First-principles data

Formula & Space group & Theory & Remark & Highest phonon wavenumber at q = 0 (without LO–TO splitting) [1/cm] \\
\hline
intermetallic Fe$_9$CoPd$_2$ & #123 & MACE-MPA-0 (machine-learned potential) & without LO-TO splitting & 255 \\
Ce2TaPO8 & Cm & MACE-MPA-0 (machine-learned potential) & without LO-TO splitting & 770 \\